DFT results

DFT (r2SCAN) run on GaAs (#36) finished: bulk modulus = 72 GPa [expt.: GaAs (zincblende, F-43m): bulk modulus 75.5 GPa (300 K)]
PET-MAD-S 1.6 (machine-learned potential) run on Y3Au2Ge (P4/mmm) finished: bulk modulus = 76 GPa